Computed values

SevenNet-l3i5 (machine-learned potential) run on CaAgBr₄ (space group I4/mcm) (remark: without LO-TO splitting) finished: top zone-centre optical mode = 160 cm-1
SevenNet-0 (machine-learned potential) run on HgIrF6 (space group R-3) (remark: without LO-TO splitting) finished: top zone-centre optical mode = 534 cm-1
hybrid DFT (HSE06) run on LaIr₂Ga₂ (space group I4/mmm) (remark: without LO-TO splitting) finished: top zone-centre optical mode = 254 cm-1
DFT (PBEsol) run on Ir₂Pt₇ (space group P-31m) (remark: without LO-TO splitting) finished: top zone-centre optical mode = 177 cm-1
MACE-MPA-0+D3(BJ) (machine-learned potential) run on BaPbHgO₂Cl₂ (space group Cm) (remark: without LO-TO splitting) finished: top zone-centre optical mode = 548 cm-1
BEEF-vdW run on InGa₃As₃Sb (space group P3m1) (remark: without LO-TO splitting) finished: top zone-centre optical mode = 237 cm-1
PET-MAD-S 1.6 (machine-learned potential) run on Au₆PbBi (space group Pmm2) (remark: doubtful: it relaxed to a cell whose proportions differ from the given one's by over 8%; without LO-TO splitting) finished: top zone-centre optical mode = 129 cm-1
MACE-MPA-0 (machine-learned potential) run on Ir₂Ni₄Ga₂C (space group P4/mmm) (remark: without LO-TO splitting) finished: top zone-centre optical mode = 572 cm-1
MACE-MPA-0 (machine-learned potential) run on Mg5SSe4 (space group Immm) (remark: without LO-TO splitting) finished: top zone-centre optical mode = 319 cm-1
DFT (PBEsol) run on UNiBi2 (space group P4/nmm) (remark: not the ground state; without LO-TO splitting) finished: top zone-centre optical mode = 154 cm-1
SevenNet-l3i5 (machine-learned potential) run on Ca2ZnSn2 (space group C2/m) (remark: without LO-TO splitting) finished: top zone-centre optical mode = 148 cm-1
SevenNet-0 (machine-learned potential) run on K2Zn3Cd5P2As4 (space group Fmm2) (remark: without LO-TO splitting) finished: top zone-centre optical mode = 214 cm-1
PET-OMat-S (machine-learned potential) run on TaWMo₂Co₁₂ (space group P-6m2) (remark: without LO-TO splitting) finished: top zone-centre optical mode = 291 cm-1
MACE-MPA-0 (machine-learned potential) run on CoPd₄Ni₈ (space group C2/m) (remark: without LO-TO splitting) finished: top zone-centre optical mode = 236 cm-1
PET-OMat-S (machine-learned potential) run on Sc₅As₄S (space group I4/mmm) (remark: without LO-TO splitting) finished: top zone-centre optical mode = 277 cm-1
SevenNet-l3i5 (machine-learned potential) run on Ru₃PtNiAl₅ (space group P4mm) (remark: without LO-TO splitting) finished: top zone-centre optical mode = 373 cm-1
rVV10 run on TaPt₃S₃Se₅ (space group P3m1) (remark: without LO-TO splitting) finished: top zone-centre optical mode = 304 cm-1
SevenNet-l3i5 (machine-learned potential) run on KBiRu₂O₆ (space group P4/mmm) (remark: without LO-TO splitting) finished: top zone-centre optical mode = 593 cm-1
PET-MAD-S 1.6 (machine-learned potential) run on AuZn₅ (space group P-62m) (remark: without LO-TO splitting) finished: top zone-centre optical mode = 208 cm-1
PET-OMat-S (machine-learned potential) run on Pb3Sn3S2Te4 (space group P4mm) (remark: without LO-TO splitting) finished: top zone-centre optical mode = 196 cm-1
MACE-MPA-0 (machine-learned potential) run on In7NAs3Sb3 (space group R3m) (remark: without LO-TO splitting) finished: top zone-centre optical mode = 485 cm-1
SevenNet-l3i5 (machine-learned potential) run on MgGeH₆ (space group R-3) (remark: without LO-TO splitting) finished: top zone-centre optical mode = 1681 cm-1
SevenNet-0 (machine-learned potential) run on TiAlSe₃ (space group Pnma) (remark: without LO-TO splitting) finished: top zone-centre optical mode = 363 cm-1
hybrid DFT (HSE06) run on ZrPo (space group P6₃/mmc), uniaxially strained by +1.5% along [1-100], zero transverse strain (remark: without LO-TO splitting) finished: top zone-centre optical mode = 173 cm-1
DFT (PBEsol) run on ZrRuFeSi (space group F-43m) (remark: without LO-TO splitting) finished: top zone-centre optical mode = 278 cm-1
PET-OMat-S (machine-learned potential) run on Hf₂Ir₂Co₂SnAl (space group P-4m2) (remark: without LO-TO splitting) finished: top zone-centre optical mode = 285 cm-1
DFT (PBEsol) run on MgHg₂Te₃ (space group Cc) (remark: without LO-TO splitting) finished: top zone-centre optical mode = 251 cm-1
PET-OMat-S (machine-learned potential) run on Na₂HgSnCl₆ (space group R3) (remark: without LO-TO splitting) finished: top zone-centre optical mode = 218 cm-1
MACE-MPA-0 (machine-learned potential) run on Sm₂Au₂In (space group Cmmm) (remark: without LO-TO splitting) finished: top zone-centre optical mode = 132 cm-1
DFT (r2SCAN) run on NaCrTe₂ (space group P-3m1) (remark: without LO-TO splitting) finished: top zone-centre optical mode = 235 cm-1
PET-OMat-S (machine-learned potential) run on CrAu₇ (space group P4/mmm) (remark: without LO-TO splitting) finished: top zone-centre optical mode = 175 cm-1
DFT (PBEsol) run on Ti₂PtNiSi₂ (space group R3m) (remark: without LO-TO splitting) finished: top zone-centre optical mode = 343 cm-1